Computed values

DFT-PBEsol predicts that the band of the rock of SiH2 bonded to Cl and Ge (one mode per cell) at the reacting site after the step SiH2Cl2(g) → SiH2Cl* + Cl* (at neighbouring atoms of two dimers in one row (bare Ge and bare Ge)) on H/Si(001)-(2×1) (fully covered apart from the reacting sites) (simulation cell of 2.4 nm²) (remark: not checked against measurements; the product may have lower forms; rough, from few k-points) has an infrared intensity (per cell, summed over both in-plane directions) of 0.5 km/mol.